Computed values

Q: What does rev-vdW-DF2 give for tetragonal Cr2Fe2C [#123] (under uniaxial strain of +2% in the [001] direction, other dimensions fixed) (remark: doubtful: the average over energy may be far from the value at the Fermi level itself, and can even change the other way)?
A: The density of states within about 0.2 eV of the Fermi level is 0.921 states/eV per atom.

Q: What does r2SCAN give for trigonal In3NSb2 [#156]?
A: The density of states within about 0.2 eV of the Fermi level is 0.222 states/eV per atom.

Q: What does r2SCAN+rVV10 give for hexagonal NbReS2Se2 [#187] ((0001) plane strained biaxially by +3%, remaining dimensions unchanged)?
A: The density of states within about 0.2 eV of the Fermi level is 0.671 states/eV per atom.

Task: estimate the LAK result for tetragonal Co6ZnGeC2 [#123].
Answer: density of states within about 0.2 eV of the Fermi level 0.568 states/eV per atom

Q: What does PBE give for IrNi3Ge2Si2 [Pm] (+1% biaxial strain in the (001) plane)?
A: The density of states within about 0.2 eV of the Fermi level is 0.298 states/eV per atom, the energy relative to the unstrained cell is 2.031 meV/atom and the mean in-plane stress, positive in tension is 2.431 GPa.

Q: What does PBEsol give for rock-salt InN (remark: doubtful)?
A: The density of states within about 0.2 eV of the Fermi level is 0.017 states/eV per atom.

Q: What does PBE+D3 give for Sn2S2SeTe [P3m1] (+2% biaxial strain in the (0001) plane, other dimensions held)?
A: The density of states within about 0.2 eV of the Fermi level is 0.229 states/eV per atom, the energy relative to the unstrained cell is 7.252 meV/atom and the mean in-plane stress, positive in tension is 2.140 GPa.

Task: estimate the PBE result for Sn5Bi [R-3m].
Answer: density of states within about 0.2 eV of the Fermi level 0.444 states/eV per atom

Task: estimate the r2SCAN result for rhombohedral ordered Si0.5Sn0.5 [#166].
Answer: density of states within about 0.2 eV of the Fermi level 0.196 states/eV per atom and mean Fermi velocity 4.463 10⁵ m/s

Task: estimate the PBE+D3(BJ) result for hexagonal TaWSe4 [#187] (under uniaxial strain of +2% in the [11-20] direction, other dimensions fixed).
Answer: density of states within about 0.2 eV of the Fermi level 0.430 states/eV per atom, energy relative to the unstrained cell 4.132 meV/atom and uniaxial stress, positive in tension 3.294 GPa

Task: estimate the r2SCAN result for monoclinic Sn2PbSiGe4 [#6].
Answer: density of states within about 0.2 eV of the Fermi level 0.056 states/eV per atom

Q: What does WC give for B2 LuIr (-0.5% (001) biaxial strain) (remark: doubtful)?
A: The density of states within about 0.2 eV of the Fermi level is 0.219 states/eV per atom and the mean Fermi velocity is 2.390 10⁵ m/s.

Task: estimate the LDA result for rhombohedral Pd3Ag3Ge2 [#166] (external pressure of 4 GPa).
Answer: density of states within about 0.2 eV of the Fermi level 0.437 states/eV per atom

Task: estimate the LAK result for monoclinic NbTi3Si3Ge [#6] (uniaxially strained by +2% along [100]).
Answer: density of states within about 0.2 eV of the Fermi level 0.528 states/eV per atom

Task: estimate the PBE result for monoclinic Ba3Cu2As4 [#12].
Answer: density of states within about 0.2 eV of the Fermi level 0.562 states/eV per atom

Q: What does PBEsol give for tetragonal CuS [#131] (+3% (001) biaxial strain)?
A: The density of states within about 0.2 eV of the Fermi level is 0.383 states/eV per atom, the mean Fermi velocity is 6.425 10⁵ m/s and the energy relative to the unstrained cell is 8.564 meV/atom.